Q: What does r2SCAN+rVV10 give for Ru₂CoNi₂Al₃ (R3m, rhombohedral) (remark: doubtful: it includes the strain energy of another functional's geometry)?
A: The heat of formation is -0.49 eV per atom.

Q: What does rev-vdW-DF2 give for substitutional Ga on the Al site in D019 yttrium trialuminide (1 in 18) (remark: doubtful: it includes the strain energy of another functional's geometry)?
A: The ΔE_sub is -0.10 eV.

Q: What does LDA give for TiMo₂VS₈ (P3m1, trigonal)?
A: The mean density of states in a window of roughly ±0.4 eV centred on E_F is 0.293 states/eV per atom, the near-E_F spin polarization is -7.85 % and the largest local spin magnetic moment μ_spin is 0.621 Bohr magnetons.

Task: estimate the PBEsol result for PtIn₄ (P4/nbm, tetragonal).
Answer: bulk modulus 62 GPa